LuMgIn (P-62m)
functional: r²SCAN
D_calc: 7.20 g/cm^3
energy relative to competing phases: -86 meV/atom
cohesive energy (E_coh): 3.23 eV atom⁻¹
total DOS at the Fermi energy: 0.13 per eV per atom

Ho3Au5Sb4 (P-43m)
functional: r²SCAN
D_calc: 10.97 g/cm^3
total DOS at the Fermi energy: 0.442 per eV per atom

Ca2LuCu4 (R-3m)
functional: r²SCAN
D_calc: 5.33 g/cm^3
energy relative to competing phases: 15 meV/atom
cohesive energy (E_coh): 3.60 eV atom⁻¹
total DOS at the Fermi energy: 0.60 per eV per atom

InTe2 (P-3m1)
functional: r2SCAN+rVV10
D_calc: 6.81 g/cm^3
energy relative to competing phases: 112 meV/atom
cohesive energy (E_coh): 2.79 eV atom⁻¹
total DOS at the Fermi energy: 0.54 per eV per atom

Ca7N (R-3)
functional: r2SCAN+rVV10
D_calc: 1.77 g/cm^3
energy relative to competing phases: 15 meV/atom
cohesive energy (E_coh): 2.87 eV atom⁻¹
total DOS at the Fermi energy: 0.92 per eV per atom

CaSm2BeO5 (Pmc2_1)
functional: HSE
D_calc: 6.73 g/cm^3
energy relative to competing phases: 10 meV/atom

ScNi4In (F-43m)
functional: r²SCAN
D_calc: 8.21 g/cm^3
energy relative to competing phases: -59 meV/atom
cohesive energy (E_coh): 4.57 eV atom⁻¹
total DOS at the Fermi energy: 0.74 per eV per atom

YVO4 (P4/nbm), spin-paired calculation
functional: GGA-PBE
D_calc: 4.72 g/cm^3
cohesive energy (E_coh): 6.62 eV atom⁻¹
experiment: YVO4 (I41/amd): density = 4.23 g/cm³ (single crystal, 300 K)

Zr2TiCu3 (P6_3/mmc)
functional: r²SCAN
D_calc: 7.29 g/cm^3

K4PtAu2 (I-42d)
functional: r²SCAN
D_calc: 5.39 g/cm^3
energy relative to competing phases: 108 meV/atom
cohesive energy (E_coh): 2.45 eV atom⁻¹

Fe(OH)Cl (Cmc2_1)
functional: r2SCAN+U+rVV10
D_calc: 3.47 g/cm^3
energy relative to competing phases: 47 meV/atom

As2O (Pmmn)
functional: r2SCAN+rVV10
D_calc: 4.39 g/cm^3
energy relative to competing phases: 301 meV/atom
cohesive energy (E_coh): 3.41 eV atom⁻¹
total DOS at the Fermi energy: 0.07 per eV per atom

Mg2SiS4 (Pmn21)
functional: r²SCAN
D_calc: 2.08 g/cm^3
energy relative to competing phases: 63 meV/atom
cohesive energy (E_coh): 4.11 eV atom⁻¹

rhombohedral CsGeCl3 (R3m)
functional: r²SCAN
D_calc: 3.17 g/cm^3
energy relative to competing phases: -24 meV/atom
cohesive energy (E_coh): 3.21 eV atom⁻¹
experiment: CsGeCl3 (hexagonal): density = 3.15 g/cm³ (298 K)

double perovskite Ho2NiMnO6
functional: r2SCAN+U
D_calc: 8.37 g/cm^3
energy relative to competing phases: -35 meV/atom

DyAsS (Pnma)
functional: GGA-PBE
D_calc: 7.14 g/cm^3
energy relative to competing phases: -63 meV/atom
total DOS at the Fermi energy: 0.01 per eV per atom

C2H3N2Br2 (P-1)
functional: r2SCAN+D4
D_calc: 2.61 g/cm^3

RbHgCl3 (Pm-3m)
functional: r2SCAN+rVV10
D_calc: 4.51 g/cm^3
energy relative to competing phases: 44 meV/atom
cohesive energy (E_coh): 2.53 eV atom⁻¹

Rb3VO4 (I-42m)
functional: r2SCAN+rVV10
D_calc: 3.76 g/cm^3
energy relative to competing phases: 74 meV/atom
cohesive energy (E_coh): 4.67 eV atom⁻¹

LiMnRe3O12 (P1)
functional: r2SCAN+U
D_calc: 4.09 g/cm^3
energy relative to competing phases: 21 meV/atom

Th3P4-type U3Sb4
functional: r²SCAN
D_calc: 10.04 g/cm^3
energy relative to competing phases: 22 meV/atom
cohesive energy (E_coh): 4.43 eV atom⁻¹
total DOS at the Fermi energy: 0.68 per eV per atom

BaIr2Zn (R-3m)
functional: r²SCAN
D_calc: 12.66 g/cm^3
energy relative to competing phases: 154 meV/atom
cohesive energy (E_coh): 4.65 eV atom⁻¹
total DOS at the Fermi energy: 0.72 per eV per atom

D019 Ni3In
functional: GGA-PBE
D_calc: 9.19 g/cm^3
energy relative to competing phases: 30 meV/atom
cohesive energy (E_coh): 4.21 eV atom⁻¹
total DOS at the Fermi energy: 1.16 per eV per atom

Zr4Ta2N3 (P4mm)
functional: GGA-PBEsol
D_calc: 9.88 g/cm^3
total DOS at the Fermi energy: 0.68 per eV per atom